Calculated properties

[r2SCAN] BaIr8P4 (space group I4/m), (110) surface, 14.6 Å film: mean nearest-neighbor separation = 2.350 angstrom, geometric slab thickness excluding atomic radii = 12.85 angstrom, shortest interatomic contact = 2.218 angstrom
[r2SCAN] Ru2Al3 (space group I4/mmm), (101) surface, 12.0 Å film: mean nearest-neighbor separation = 2.509 angstrom, geometric slab thickness excluding atomic radii = 11.09 angstrom, shortest interatomic contact = 2.443 angstrom